Simulation summary

crystal & space group & case & method & remark & binding energy (positive for attraction) [eV] \\
\hline
Al & Fm-3m & Mo-N pair (Mo on Al's site and interstitial N), 108-site supercell, 2.12 Å apart, sharing no host neighbours, N beside 3 Al & PBEsol on rescaled r2SCAN geometries & not checked against measurements; takes r2SCAN's k-mesh correction, which is too large for this functional; the interaction reaches far, so further shells and periodic images may matter & -0.689 \\